First-principles data

Q: What does DFT-PBEsol give for polar orthorhombic Hf0.5Zr0.5O2 (space group 29) with cation-site Ca at 3.12% and compensating O vacancies on 1.56% of the O sublattice (clamped to the polar phase's (001) plane at -1% biaxial strain, in its own lowest orientation, one quasi-random Zr16Hf15CaO63 cell) (remark: not checked against measurements)?
A: The pseudocubic lattice parameter, shortest axis is 4.988 Å, the intermediate-length cell edge in the pseudocubic setting is 5.111 Å and the longest edge of the pseudocubic cell is 5.192 Å.

Task: estimate the DFT (LDA) result for monoclinic (P21/c) HfO2 with Al on 6.25% of the cation sites and compensating vacancies on 1.56% of the O sites (clamped to the polar phase's (001) plane at -3% biaxial strain, in its own lowest orientation, one quasi-random Hf30Al2O63 cell) (remark: not checked against measurements).
Answer: pseudocubic lattice parameter, shortest axis 4.810 Å, intermediate-length cell edge in the pseudocubic setting 5.012 Å and longest edge of the pseudocubic cell 5.327 Å

Task: estimate the DFT-r2SCAN result for P21/c ZrO2 with 3.12% of the cations replaced by Ba, charge-balanced by O vacancies at 1.56% site concentration (stress-free, one quasi-random Zr31BaO63 cell) (remark: not checked against measurements).
Answer: pseudocubic lattice parameter, shortest axis 5.153 Å, intermediate-length cell edge in the pseudocubic setting 5.256 Å and longest edge of the pseudocubic cell 5.333 Å

Q: What does DFT-r2SCAN give for antipolar orthorhombic (Pbca) HfO2 co-doped with 6.25 cat.% La and 3.12 cat.% W (stress-free, one quasi-random Hf29La2WO64 cell) (remark: not checked against measurements)?
A: The pseudocubic lattice parameter, shortest axis is 5.048 Å, the intermediate-length cell edge in the pseudocubic setting is 5.101 Å and the longest edge of the pseudocubic cell is 5.255 Å.

Task: estimate the DFT (LDA) result for charge-compensated Ga-doped tetragonal Hf0.75Zr0.25O2 (P42/nmc) with Ga on 6.25% of cation sites and vacancies on 1.56% of O sites (stress-free, one quasi-random Hf23Zr7Ga2O63 cell) (remark: not checked against measurements; the tetragonal cell is distorted, and is tetragonal only on average).
Answer: pseudocubic lattice parameter, shortest axis 5.016 Å, intermediate-length cell edge in the pseudocubic setting 5.032 Å and longest edge of the pseudocubic cell 5.118 Å

Task: estimate the DFT (LDA) result for Ti-doped antipolar orthorhombic Pbca ZrO2 with 9.38% of the cation sites occupied by Ti (stress-free, one quasi-random Zr29Ti3O64 cell) (remark: not checked against measurements).
Answer: pseudocubic lattice parameter, shortest axis 4.954 Å, intermediate-length cell edge in the pseudocubic setting 5.006 Å and longest edge of the pseudocubic cell 5.184 Å

Task: estimate the DFT (LDA) result for P21/c ZrO2 with 6.25% of the cations replaced by Al, charge-balanced by O vacancies at 1.56% site concentration (clamped to the polar phase's (001) plane at -3% biaxial strain, in its own lowest orientation, one quasi-random Zr30Al2O63 cell) (remark: not checked against measurements).
Answer: pseudocubic lattice parameter, shortest axis 4.850 Å, intermediate-length cell edge in the pseudocubic setting 5.034 Å and longest edge of the pseudocubic cell 5.364 Å

Q: What does DFT (LDA) give for P21/c Hf0.5Zr0.5O2 with 6.25% of the cations replaced by Gd, charge-balanced by O vacancies at 1.56% site concentration (clamped to the polar phase's (001) plane at -2% biaxial strain, in its own lowest orientation, one quasi-random Hf15Zr15Gd2O63 cell) (remark: not checked against measurements)?
A: The pseudocubic lattice parameter, shortest axis is 4.915 Å, the intermediate-length cell edge in the pseudocubic setting is 5.109 Å and the longest edge of the pseudocubic cell is 5.345 Å.

Q: What does r²SCAN+rVV10 give for P21/c ZrO2 with 3.12% of the cations replaced by Ba, charge-balanced by O vacancies at 1.56% site concentration (clamped to the polar phase's (111) plane at +3% biaxial strain, in its own lowest orientation, one quasi-random Zr31BaO63 cell) (remark: not checked against measurements)?
A: The pseudocubic lattice parameter, shortest axis is 5.012 Å, the intermediate-length cell edge in the pseudocubic setting is 5.186 Å and the longest edge of the pseudocubic cell is 5.372 Å.

Task: estimate the DFT-r2SCAN result for P21/c Hf0.5Zr0.5O2 with 3.12% of the cations replaced by Ba, charge-balanced by O vacancies at 1.56% site concentration (clamped to the polar phase's (111) plane at +1% biaxial strain, in its own lowest orientation, one quasi-random Zr16Hf15BaO63 cell) (remark: not checked against measurements).
Answer: pseudocubic lattice parameter, shortest axis 4.958 Å, intermediate-length cell edge in the pseudocubic setting 5.132 Å and longest edge of the pseudocubic cell 5.320 Å

Q: What does DFT-PBEsol give for tetragonal (P42/nmc) ZrO2 with Ti on 6.25% of the cation sites (stress-free, one quasi-random Zr30Ti2O64 cell) (remark: not checked against measurements)?
A: The pseudocubic lattice parameter, shortest axis is 5.058 Å, the intermediate-length cell edge in the pseudocubic setting is 5.061 Å and the longest edge of the pseudocubic cell is 5.182 Å.

Q: What does DFT-PBEsol give for Hf0.5Zr0.5O2 in the tetragonal P42/nmc phase with 6.25% titanium substitution on the cation sublattice (clamped to the polar phase's (111) plane at 0% biaxial strain, in its own lowest orientation, one quasi-random Hf15Zr15Ti2O64 cell) (remark: not checked against measurements)?
A: The pseudocubic lattice parameter, shortest axis is 5.062 Å, the intermediate-length cell edge in the pseudocubic setting is 5.066 Å and the longest edge of the pseudocubic cell is 5.193 Å.

Q: What does DFT-r2SCAN give for HfO2 in the tetragonal P42/nmc phase with 6.25% cerium substitution on the cation sublattice (clamped to the polar phase's (111) plane at +3% biaxial strain, in its own lowest orientation, one quasi-random Hf30Ce2O64 cell) (remark: not checked against measurements; the tetragonal cell is distorted, and is tetragonal only on average)?
A: The pseudocubic lattice parameter, shortest axis is 5.115 Å, the intermediate-length cell edge in the pseudocubic setting is 5.151 Å and the longest edge of the pseudocubic cell is 5.260 Å.

Task: estimate the r²SCAN+rVV10 result for Sr-doped antipolar orthorhombic Pbca HfO2 with 3.12% Sr on the cation sites and 1.56% charge-compensating O vacancies on the O sites (clamped to the polar phase's (001) plane at +1% biaxial strain, in its own lowest orientation, one quasi-random Hf31SrO63 cell) (remark: not checked against measurements).
Answer: pseudocubic lattice parameter, shortest axis 4.973 Å, intermediate-length cell edge in the pseudocubic setting 5.073 Å and longest edge of the pseudocubic cell 5.296 Å

Task: estimate the r²SCAN+rVV10 result for non-polar orthorhombic (Pbcn) Hf0.5Zr0.5O2 (clamped to the polar phase's (001) plane at 0% biaxial strain, in its own lowest orientation, one quasi-random Hf16Zr16O64 cell) (remark: not checked against measurements).
Answer: pseudocubic lattice parameter, shortest axis 5.040 Å, intermediate-length cell edge in the pseudocubic setting 5.250 Å and longest edge of the pseudocubic cell 5.610 Å

Task: estimate the DFT-r2SCAN result for antipolar orthorhombic (Pbca) Hf0.5Zr0.5O2 with Cr on 6.25% of the cation sites and compensating vacancies on 1.56% of the O sites (stress-free, one quasi-random Hf15Zr15Cr2O63 cell) (remark: not checked against measurements).
Answer: pseudocubic lattice parameter, shortest axis 5.024 Å, intermediate-length cell edge in the pseudocubic setting 5.067 Å and longest edge of the pseudocubic cell 5.223 Å

Q: What does DFT-r2SCAN give for m-phase ZrO2 (P21/c) with a cerium content of 6.25% of all cations (clamped to the polar phase's (001) plane at -3% biaxial strain, in its own lowest orientation, one quasi-random Zr30Ce2O64 cell) (remark: not checked against measurements; the monoclinic phase is strongly distorted)?
A: The pseudocubic lattice parameter, shortest axis is 4.946 Å, the intermediate-length cell edge in the pseudocubic setting is 5.146 Å and the longest edge of the pseudocubic cell is 5.503 Å.

Q: What does DFT-r2SCAN give for antipolar Pbca-HfO2 with 6.25% Si on the cation sublattice and sequential dopant filling of adjacent (010) cation planes (indexed in the polar cell) (stress-free, Hf30Si2O64 cell) (remark: not checked against measurements)?
A: The pseudocubic lattice parameter, shortest axis is 4.993 Å, the intermediate-length cell edge in the pseudocubic setting is 5.055 Å and the longest edge of the pseudocubic cell is 5.193 Å.

Task: estimate the r²SCAN+rVV10 result for m-phase ZrO2 (P21/c) with a titanium content of 12.5% of all cations (clamped to the polar phase's (111) plane at 0% biaxial strain, in its own lowest orientation, one quasi-random Zr28Ti4O64 cell) (remark: not checked against measurements; the monoclinic phase is strongly distorted).
Answer: pseudocubic lattice parameter, shortest axis 5.057 Å, intermediate-length cell edge in the pseudocubic setting 5.154 Å and longest edge of the pseudocubic cell 5.391 Å

Q: What does r²SCAN+rVV10 give for monoclinic (P21/c) ZrO2 with Al on 6.25% of the cation sites and compensating vacancies on 1.56% of the O sites (stress-free, one quasi-random Zr30Al2O63 cell) (remark: not checked against measurements)?
A: The pseudocubic lattice parameter, shortest axis is 5.136 Å, the intermediate-length cell edge in the pseudocubic setting is 5.171 Å and the longest edge of the pseudocubic cell is 5.315 Å.

Q: What does DFT-PBEsol give for oxygen-deficient ferroelectric o-phase Hf0.5Zr0.5O2 (Pca2_1), uncompensated, O-site vacancy fraction 1.56% (clamped to the polar phase's (001) plane at -2% biaxial strain, in its own lowest orientation, one quasi-random Hf16Zr16O63 cell) (remark: not checked against measurements)?
A: The pseudocubic lattice parameter, shortest axis is 4.934 Å, the intermediate-length cell edge in the pseudocubic setting is 5.136 Å and the longest edge of the pseudocubic cell is 5.256 Å.

Q: What does DFT (LDA) give for polar orthorhombic (Pca21) ZrO2 with Ti on 6.25% of the cation sites (clamped to the polar phase's (001) plane at +3% biaxial strain, in its own lowest orientation, one quasi-random Zr30Ti2O64 cell) (remark: not checked against measurements)?
A: The pseudocubic lattice parameter, shortest axis is 4.904 Å, the intermediate-length cell edge in the pseudocubic setting is 5.145 Å and the longest edge of the pseudocubic cell is 5.357 Å.

Q: What does DFT-PBEsol give for charge-compensated Gd-doped tetragonal ZrO2 (P42/nmc) with Gd on 6.25% of cation sites and vacancies on 1.56% of O sites (clamped to the polar phase's (111) plane at -3% biaxial strain, in its own lowest orientation, one quasi-random Zr30Gd2O63 cell) (remark: not checked against measurements; the tetragonal cell is distorted, and is tetragonal only on average)?
A: The pseudocubic lattice parameter, shortest axis is 5.109 Å, the intermediate-length cell edge in the pseudocubic setting is 5.139 Å and the longest edge of the pseudocubic cell is 5.278 Å.

Q: What does DFT-r2SCAN give for aluminum and fluorine co-doped monoclinic Hf0.5Zr0.5O2 (P21/c) with cation-site and anion-site dopant fractions of 3.12% and 1.56% respectively (stress-free, one quasi-random Zr16Hf15AlO63F cell) (remark: not checked against measurements)?
A: The pseudocubic lattice parameter, shortest axis is 5.129 Å, the intermediate-length cell edge in the pseudocubic setting is 5.183 Å and the longest edge of the pseudocubic cell is 5.324 Å.

Task: estimate the DFT-PBEsol result for aluminum and tantalum co-doped tetragonal-phase ZrO2 (P42/nmc), at 3.12% and 3.12% of cation sites, respectively (stress-free, one quasi-random Zr30AlTaO64 cell) (remark: not checked against measurements).
Answer: pseudocubic lattice parameter, shortest axis 5.058 Å, intermediate-length cell edge in the pseudocubic setting 5.060 Å and longest edge of the pseudocubic cell 5.183 Å

Q: What does r²SCAN+rVV10 give for Y-doped antipolar orthorhombic Pbca ZrO2 with 6.25% Y on the cation sites and 1.56% charge-compensating O vacancies on the O sites (clamped to the polar phase's (111) plane at +3% biaxial strain, in its own lowest orientation, one quasi-random Zr30Y2O63 cell) (remark: not checked against measurements)?
A: The pseudocubic lattice parameter, shortest axis is 5.127 Å, the intermediate-length cell edge in the pseudocubic setting is 5.170 Å and the longest edge of the pseudocubic cell is 5.322 Å.

Q: What does DFT-r2SCAN give for antipolar orthorhombic (Pbca) ZrO2 with La on 6.25% of the cation sites, Ce on 3.12% of the cation sites and compensating vacancies on 1.56% of the O sites (stress-free, one quasi-random Zr29La2CeO63 cell) (remark: not checked against measurements)?
A: The pseudocubic lattice parameter, shortest axis is 5.090 Å, the intermediate-length cell edge in the pseudocubic setting is 5.165 Å and the longest edge of the pseudocubic cell is 5.303 Å.

Q: What does DFT-r2SCAN give for m-phase HfO2 (P21/c) containing scandium at 12.5% and tantalum at 12.5% of all cations (stress-free, one quasi-random Hf24Sc4Ta4O64 cell) (remark: not checked against measurements)?
A: The pseudocubic lattice parameter, shortest axis is 5.090 Å, the intermediate-length cell edge in the pseudocubic setting is 5.160 Å and the longest edge of the pseudocubic cell is 5.273 Å.

Q: What does DFT-r2SCAN give for tetragonal ZrO2 (P42/nmc) with Si on 6.25% of cation sites in a layer-by-layer filling of adjacent cation planes normal to the polar phase's b axis (stress-free, Zr30Si2O64 cell) (remark: not checked against measurements)?
A: The pseudocubic lattice parameter, shortest axis is 5.075 Å, the intermediate-length cell edge in the pseudocubic setting is 5.079 Å and the longest edge of the pseudocubic cell is 5.184 Å.

Task: estimate the DFT-PBEsol result for Ca-doped orthorhombic Pbcn HfO2 with 3.12% of cation sites doped and charge-compensating O vacancies on 1.56% of O sites (clamped to the polar phase's (111) plane at +3% biaxial strain, in its own lowest orientation, one quasi-random Hf31CaO63 cell) (remark: not checked against measurements).
Answer: pseudocubic lattice parameter, shortest axis 5.028 Å, intermediate-length cell edge in the pseudocubic setting 5.196 Å and longest edge of the pseudocubic cell 5.545 Å

Task: estimate the DFT-PBEsol result for aluminum and tantalum co-doped tetragonal-phase HfO2 (P42/nmc), at 6.25% and 6.25% of cation sites, respectively (clamped to the polar phase's (001) plane at +2% biaxial strain, in its own lowest orientation, one quasi-random Hf28Al2Ta2O64 cell) (remark: not checked against measurements; the tetragonal cell is distorted, and is tetragonal only on average).
Answer: pseudocubic lattice parameter, shortest axis 5.018 Å, intermediate-length cell edge in the pseudocubic setting 5.080 Å and longest edge of the pseudocubic cell 5.334 Å

Task: estimate the DFT-r2SCAN result for m-phase HfO2 (P21/c) with a cerium content of 9.38% of all cations (stress-free, one quasi-random Hf29Ce3O64 cell).
Answer: pseudocubic lattice parameter, shortest axis 5.165 Å, intermediate-length cell edge in the pseudocubic setting 5.206 Å and longest edge of the pseudocubic cell 5.346 Å